Cu2GeO3 (Cc), (010) surface, ending in O over Cu, from the bulk band edges by HSE06 -> E_vac − E_VBM 5.8 eV
inverse spinel Mg2SnO4 (Imma), Al_Sn defect by r²SCAN with HSE06 band edges (remark: further charges may be stable) -> acceptor ionization energy (0/−1) 2.01 eV, (0/−1) level's depth below the conduction band minimum 2.46 eV
NbCrGe (P-62m), dilute Au solute by r2SCAN (remark: it replaces Cr; with a chemical potential of 0.0 eV for the replaced atom) -> enthalpy of solution from the pure element 0.60 eV
(110) C1 N2 Zn1 surface (I-42d), top layer N, then C, from the bulk band edges by HSE06 -> E_vac − E_VBM 7.5 eV
(112) Br4 Cs2 I2 Pd1 surface (I4/mmm), top layer Br, then I, from the bulk band edges by r²SCAN+rVV10 -> EA 5.2 eV
MnIr6Al5 (Cmmm), (001) surface, ending in MnAl2 over 3 Ir by r2SCAN -> workfunction 3.8 eV
C10H8Dy2N4O14S (C2/c) by r²SCAN+rVV10 (remark: 4f levels left out) -> 1L electron affinity 2.35 eV, layer thickness z_max − z_min from atomic coordinates 10.96 Å, bulk interlayer spacing 9.90 Å, closest interlayer contact distance 1.70 Å
As1 Na3 S3 (P2_13), S_As defect by r²SCAN with HSE06 band edges -> zero-phonon line energy E_ZPL for capture of a hole by the defect with charge 0 1.74 eV, reorganization energy for hole capture by the q = 0 defect 1.35 eV, ⟨ħω⟩ (h⁺ capture, initial q = 0) 18 meV, lower bound on the electron–phonon coupling strength (Huang–Rhys S) for hole capture at defect charge 0 74.4, classical barrier ΔEb for non-radiative hole capture in the 0 charge state 0.03 eV
CaNbF7 (P21/m), (010) surface, ending in F over F and CaNbF3, from the bulk band edges by r2SCAN -> EA 4.8 eV
BaSi0.125Ge0.875O3 (P212121), random alloy by HSE06 -> calculated band-gap energy (incl. SOC) 5.51 eV, calculated Eg (direct) 5.70 eV, calculated bowing parameter b of the energy gap 0.86 eV
NbRu (P4/mmm), (100) surface, ending in Ru over Nb by r2SCAN -> workfunction 4.0 eV
(0001) Ga3 Nb2 Pt1 surface (P6_3/mmc), top layer 3 Ga, then Nb by r2SCAN -> workfunction 4.4 eV
(0001) Ag1 S3 Sn2 Te1 surface (R-3m), top layer a half-occupied layer of Sn, then Te by r²SCAN+rVV10 -> directionally averaged tensile surface stress 0.3 N/m
(001) C2 N3 Ti8 surface (C2/m), top layer 4 Ti, then C2N2 and, on the other side, top layer N, then 4 Ti by r2SCAN -> γ_avg 2.50 J/m^2, directionally averaged mean tensile surface stress f 0.7 N/m
In6 O12 W1 (R-3), In_i defect by HSE06 (remark: further charges may be stable) -> full width at half maximum of the emission band at 300 K for hole capture at charge +2 0.67 eV
cubic Y2O3 (Ia-3), Hf_Y–Zr_Y complex by HSE06 -> complex binding energy (Hf_Y (q = +1) + Zr_Y (q = +1) ⇌ (Hf_Y-Zr_Y) (q = +2), energy released on pairing) -0.30 eV, complex binding energy (Hf_Y (q = +1) + Zr_Y (q = 0) ⇌ (Hf_Y-Zr_Y) (q = +1), energy released on pairing) 0.01 eV, complex binding energy (Hf_Y (q = 0) + Zr_Y (q = 0) ⇌ (Hf_Y-Zr_Y) (q = 0), energy released on pairing) 0.26 eV, complex binding energy (Hf_Y (q = 0) + Zr_Y (q = -1) ⇌ (Hf_Y-Zr_Y) (q = -1), energy released on pairing) 0.17 eV
rutile SnO2, F_O–V_O complex by r2SCAN -> metastable (+3/+2) level relative to the valence band maximum 1.12 eV, metastable (+2/+1) level relative to the valence band maximum 0.96 eV
(031) Ir2 Mg1 Ru1 Y3 Zn2 surface (Amm2), top layer Zn, then Y by r2SCAN -> workfunction 3.0 eV
Ba1 La2 O5 Pt1 (P4/mbm), V_Ba defect by r²SCAN with HSE06 band edges (remark: further charges may be stable) -> zero-phonon line for electron capture in charge state -1 3.00 eV, relaxation energy E_rel (electron capture, initial charge -1) 0.59 eV, ⟨ħω⟩ (e⁻ capture, initial q = -1) 72 meV, lower bound on the electron–phonon coupling strength (Huang–Rhys S) for electron capture at defect charge -1 8.2, classical barrier for nonradiative electron capture in the -1 charge state 2.43 eV, peak photon energy emitted if electron capture by the -1 charge state is radiative 2.41 eV
(110) ordered HgTe0.25S0.75 surface (Pmn2_1), top layer Te, then Hg by r²SCAN+rVV10 -> directionally averaged tensile surface stress 0.4 N/m
(101) Sr2MnGe2O7 melilite surface, top layer O (out of GeO2), then Sr, O, GeO (out of GeO2) and O by r²SCAN+U -> magnetization integrated within the sphere around each topmost Mn atom 3.93 Bohr magnetons
(100) ordered Sc0.5Al0.5N surface (Pmc2_1), top layer AlN, then ScN, from the bulk band edges by HSE06 -> E_vac − E_VBM 6.8 eV
monoclinic HfO2, Ba_Hf–Lu_Hf complex by PBE0 (remark: the host may rearrange around Ba_Hf–Lu_Hf(-1)) -> (−1/−3) level relative to the valence band maximum 2.27 eV
lautite (CuAsS) (Pnma), dilute solid solution of manganese by r2SCAN (remark: it replaces Cu) -> dissolution energy at saturation 1.40 eV, volume change 8.0 Å³ per solute atom, solute magnetic moment 4.0 Bohr magnetons
Al1 C1 O1 Sc1 (P6_3mc), Al_Sc defect, in the growth regime where the defect forms most readily by r²SCAN with HSE06 band edges -> formation energy E_f of the defect with charge 0 for a Fermi level at the top of the valence band 0.64 eV
P5 Y1 (P2_1/m), C_P defect, 4f site at (0.38, 0.59, 0.05) by r²SCAN with HSE06 band edges -> number of unpaired electrons (q = +1) 0.00, number of unpaired electrons (q = 0) 1, number of unpaired electrons (q = -1) 0.00
(011) C1 Li1 Na1 O3 surface (P1), top layer Na, then Na and O, from the bulk band edges by HSE06 -> EA -0.8 eV
(100) tetragonal Na3PS4 surface, top layer S, then S and Na3P, from the bulk band edges by HSE06 -> EA 3.0 eV
Nb1 Pd2 (Immm), dilute solid solution of copper by r2SCAN (remark: it replaces Pd; with a chemical potential of -0.63 eV for the replaced atom) -> enthalpy of solution from the pure element 0.01 eV
MgSnTe2 (P3m1) by r²SCAN+rVV10 -> relaxation strain of the exfoliated layer -0.5 %, bulk interlayer spacing 7.69 Å, closest interlayer contact distance 3.49 Å
delafossite CuFeO2 (R-3m), (01-15) surface, ending in half a plane of Cu over O, from the bulk band edges by r²SCAN+U -> EA 4.0 eV
(10-17) ordered MgSe0.5S0.5 surface (R-3m), top layer a half-occupied layer of Se, then Mg by r2SCAN -> calculated E_gap at the surface 2.66 eV